With DFT (r2SCAN), we obtain for NbAl in P4/mmm a magnetic moment of 0.00 μB/atom. Calculations on Gd₇Cu₁₆TaO₃₂ in P1 with r²SCAN+U yield an incompressibility of 148 GPa. Calculations on GaAl₆Sb₇ in P6₃ with r²SCAN+rVV10 yield a theoretical density of 4.42 g/cm^3 and a crystal binding energy relative to isolated atoms of 3.44 eV per atom. Calculations on Na₂CuP in Cmcm with DFT (r2SCAN) yield an incompressibility of 38 GPa. Calculations on CaLa₂Sb₂Te₃ in P4/nmm with r²SCAN+rVV10 yield a magnetic moment of 0.00 μB/atom. With DFT (r2SCAN), we obtain for Ca7BeNb8F48 in P1 an incompressibility of 8 GPa. With r²SCAN+rVV10, we obtain for CuPt-type Ga₂SbAs(112̄6) surface a surface energy γ of 0.77 J m⁻². With DFT (r2SCAN), we obtain for InGaTe₂ in Cm a magnetic moment of 0.00 μB/atom.